monoclinic LaGa2Al3 (C2/m) by DFT (r2SCAN) => 4p-projected electron count per Ga site in the occupied bands 2.2, occupied Ga 4p band centre relative to E_F -3.30 eV, 3p-projected electron count per Al site in the occupied bands 1.9, occupied Al 3p band centre relative to E_F -4.12 eV
monoclinic Zr2BeAs (P21/m) by DFT (r2SCAN) => 4d-projected electron count per Zr site in the occupied bands 3.1, occupied Zr 4d band centre relative to E_F -1.86 eV, 4s-projected electron count per As site in the occupied bands 1.3, occupied As 4s band centre relative to E_F -12.24 eV, 4p-projected electron count per As site in the occupied bands 3.5, occupied As 4p band centre relative to E_F -4.37 eV
orthorhombic MoIrPt (Imm2) by DFT (r2SCAN) => 4d-projected electron count per Mo site in the occupied bands 5.1, occupied Mo 4d band centre relative to E_F -3.08 eV, 5d-projected electron count per Ir site in the occupied bands 7.9, occupied Ir 5d band centre relative to E_F -3.27 eV, 5d-projected electron count per Pt site in the occupied bands 8.8, occupied Pt 5d band centre relative to E_F -4.07 eV
orthorhombic Y4AlSe3 (Cmmm) by r2SCAN+rVV10 => 4d-projected electron count per Y site in the occupied bands 2.1, occupied Y 4d band centre relative to E_F -3.11 eV, 3p-projected electron count per Al site in the occupied bands 2.4, occupied Al 3p band centre relative to E_F -1.32 eV, 4p-projected electron count per Se site in the occupied bands 4.6, occupied Se 4p band centre relative to E_F -4.84 eV
CH2CoO3 (R-3) by r2SCAN+U+rVV10 => 3d-projected electron count per Co site in the occupied bands 7.2, occupied Co 3d band center relative to the valence band maximum -2.33 eV, 1s-projected electron count per H site in the occupied bands 0.6, occupied H 1s band center relative to the valence band maximum -6.60 eV, 2p-projected electron count per C site in the occupied bands 2.0, occupied C 2p band center relative to the valence band maximum -7.20 eV
tetragonal Ba2Ir3InSn4 (P-4m2) by DFT (r2SCAN) => 5p-projected electron count per In site in the occupied bands 2.2, occupied In 5p band centre relative to E_F -3.76 eV, 5s-projected electron count per Sn site in the occupied bands 1.4, occupied Sn 5s band centre relative to E_F -7.63 eV, 5p-projected electron count per Sn site in the occupied bands 2.8, occupied Sn 5p band centre relative to E_F -3.07 eV
hexagonal Hf6CoP2 (P-62m) by DFT (r2SCAN) => 5d-projected electron count per Hf site in the occupied bands 3.1, occupied Hf 5d band centre relative to E_F -2.13 eV, 3d-projected electron count per Co site in the occupied bands 7.9, occupied Co 3d band centre relative to E_F -2.17 eV, 3p-projected electron count per P site in the occupied bands 3.7, occupied P 3p band centre relative to E_F -4.16 eV
monoclinic Zr2TiNi3PdAs4 (Pm) by DFT (r2SCAN) => 4d-projected electron count per Zr site in the occupied bands 3.2, occupied Zr 4d band centre relative to E_F -3.00 eV, 3d-projected electron count per Ti site in the occupied bands 2.9, occupied Ti 3d band centre relative to E_F -2.25 eV, 3d-projected electron count per Ni site in the occupied bands 8.9, occupied Ni 3d band centre relative to E_F -2.20 eV
YCu6Ge2 (P4/mmm) by DFT (r2SCAN) => 4d-projected electron count per Y site in the occupied bands 2.2, occupied Y 4d band centre relative to E_F -2.78 eV, 3d-projected electron count per Cu site in the occupied bands 9.8, occupied Cu 3d band centre relative to E_F -3.21 eV, 4s-projected electron count per Ge site in the occupied bands 1.4, occupied Ge 4s band centre relative to E_F -9.48 eV
orthorhombic BaIn4Te7 (Pmn21) by r2SCAN+rVV10 => 5p-projected electron count per Ba site in the occupied bands 6.0, occupied Ba 5p band center relative to the valence band maximum -13.73 eV, 5s-projected electron count per In site in the occupied bands 1.1, occupied In 5s band center relative to the valence band maximum -5.88 eV, 5p-projected electron count per In site in the occupied bands 1.8, 5s-projected electron count per Te site in the occupied bands 1.7
triclinic Ag4Au7Ge (P-1) by DFT (r2SCAN) => 4d-projected electron count per Ag site in the occupied bands 9.9, occupied Ag 4d band centre relative to E_F -4.52 eV, 5d-projected electron count per Au site in the occupied bands 9.7, occupied Au 5d band centre relative to E_F -4.42 eV, 4s-projected electron count per Ge site in the occupied bands 1.7, occupied Ge 4s band centre relative to E_F -8.56 eV
triclinic C11H12CuMoN2O9P2 (P-1) by r2SCAN+rVV10 => 4d-projected electron count per Mo site in the occupied bands 3.4, occupied Mo 4d band center relative to the valence band maximum -4.85 eV, 2p-projected electron count per C site in the occupied bands 2.9, occupied C 2p band center relative to the valence band maximum -5.20 eV, 3p-projected electron count per P site in the occupied bands 1.2, occupied P 3p band center relative to the valence band maximum -5.63 eV
hexagonal Zr5Sb3N (P63/mcm) by DFT (r2SCAN) => 2p-projected electron count per N site in the occupied bands 4.1, occupied N 2p band centre relative to E_F -4.77 eV
monoclinic LiBaPuO5 (C2/c) by r2SCAN+U => 2p-projected electron count per O site in the occupied bands 4.7, occupied O 2p band center relative to the valence band maximum -2.03 eV
monoclinic BaAgBiSe3 (P21/m) by r2SCAN+rVV10 => 6p-projected electron count per Bi site in the occupied bands 2.3, 4p-projected electron count per Se site in the occupied bands 4.9, occupied Se 4p band center relative to the valence band maximum -2.23 eV
cubic Ni5AlSe8 (F-43m) by DFT (r2SCAN) => 3p-projected electron count per Al site in the occupied bands 1.7, 3d-projected electron count per Ni site in the occupied bands 8.6, occupied Ni 3d band centre relative to E_F -2.58 eV, 4p-projected electron count per Se site in the occupied bands 4.6, occupied Se 4p band centre relative to E_F -3.66 eV
tetragonal La2Zn7Ga (P-4m2) by DFT (r2SCAN) => 5d-projected electron count per La site in the occupied bands 2.8, occupied La 5d band centre relative to E_F -1.85 eV, 4f-projected electron count per La site in the occupied bands 0.2, occupied La 4f band centre relative to E_F -1.40 eV, 3d-projected electron count per Zn site in the occupied bands 10, occupied Zn 3d band centre relative to E_F -7.27 eV
monoclinic C4H12F10N2Th2 (P21/c) by r2SCAN+rVV10 => 2p-projected electron count per N site in the occupied bands 3.8, occupied N 2p band center relative to the valence band maximum -5.54 eV, 1s-projected electron count per H site in the occupied bands 0.6, occupied H 1s band center relative to the valence band maximum -4.40 eV, 6d-projected electron count per Th site in the occupied bands 1.1, occupied Th 6d band center relative to the valence band maximum -2.49 eV
tetragonal Zn2AlTe4 (P-42m) by r2SCAN+rVV10 => 3d-projected electron count per Zn site in the occupied bands 10, occupied Zn 3d band centre relative to E_F -6.73 eV, 3p-projected electron count per Al site in the occupied bands 1.9, 5s-projected electron count per Te site in the occupied bands 1.8, occupied Te 5s band centre relative to E_F -10.80 eV, 5p-projected electron count per Te site in the occupied bands 4.7
Fr2PoSe2 (Cmc21) by r2SCAN+rVV10 => 6p-projected electron count per Po site in the occupied bands 3.8, occupied Po 6p band center relative to the valence band maximum -2.84 eV, 4p-projected electron count per Se site in the occupied bands 4.9, occupied Se 4p band center relative to the valence band maximum -2.01 eV
Ag2ZnSiO4 (I-4) by DFT (r2SCAN) => 4d-projected electron count per Ag site in the occupied bands 9.9, occupied Ag 4d band center relative to the valence band maximum -1.76 eV, 3d-projected electron count per Zn site in the occupied bands 9.9, occupied Zn 3d band center relative to the valence band maximum -4.73 eV, 3p-projected electron count per Si site in the occupied bands 0.9, occupied Si 3p band center relative to the valence band maximum -5.00 eV
monoclinic Ba3PtAs (P21/c) by r2SCAN+rVV10 => 4p-projected electron count per As site in the occupied bands 4.9, occupied As 4p band centre relative to E_F -1.88 eV
La6Ni2Ru (P21/c) by DFT (r2SCAN) => 5d-projected electron count per La site in the occupied bands 2.2, occupied La 5d band centre relative to E_F -1.56 eV, 4f-projected electron count per La site in the occupied bands 0.2, occupied La 4f band centre relative to E_F -1.53 eV, 3d-projected electron count per Ni site in the occupied bands 8.9, occupied Ni 3d band centre relative to E_F -1.90 eV
brownmillerite Sr2Fe2O5 (Pbcm) by r2SCAN+U => 3d-projected electron count per Fe site in the occupied bands 5.7, occupied Fe 3d band center relative to the valence band maximum -5.71 eV, 2p-projected electron count per O site in the occupied bands 5.2, occupied O 2p band center relative to the valence band maximum -2.66 eV